Simulation summary

Calculations on Mo3O8 (space group P21/m) with r2SCAN+U yield a density of 4.51 g cm⁻³ and a decomposition energy ΔE_d (compound minus competing phases) of 45 meV atom⁻¹. Calculations on Ba2Ta5O9 (space group P4/mmm) with r2SCAN meta-GGA yield a density of 10.35 g cm⁻³, a cohesion energy of 7.17 eV/atom and a DOS(E_F) of 0.127 per eV per atom.